Task: estimate the vdW-DF-C09 result for a nanosheet of monoclinic ordered Hf₀.₈Zr₀.₂Se₂ (space group C2/m, #12) (1 layer).
Answer: electron affinity 5.10 eV

Task: estimate the vdW-DF-cx result for a (010)-oriented surface of orthorhombic tantalum oxide (Ta₂O₅) (space group Cmmm, #65) (6.5 Å film).
Answer: ionization energy 5.50 eV